[DFT (r2SCAN)] TiMnRhGe (titanium manganese rhodium germanide) (space group F-43m, no. 216), (001) in-plane biaxial strain of +1.6%: lowest q = 0 optical phonon frequency ν_opt (minus sign if imaginary) = 202.6 cm⁻¹
[DFT (PBEsol)] NiAsTe (space group Pmn21, no. 31): lowest q = 0 optical phonon frequency ν_opt (minus sign if imaginary) = 89.07 cm⁻¹
[MACE-MPA-0 (machine-learned potential)] intermetallic ZrCuGa2 (space group P4/nmm, no. 129): lowest q = 0 optical phonon frequency ν_opt (minus sign if imaginary) = 62.00 cm⁻¹
[DFT (r2SCAN)] MgZnS2 (space group I-42d), at 1 GPa: lowest q = 0 optical phonon frequency ν_opt (minus sign if imaginary) = 101.6 cm⁻¹, mean clamped-ion dielectric constant = 4.512, directionally averaged long-wavelength refractive index = 2.124, birefringence n_∥ − n_⊥ relative to the optic axis = 0.015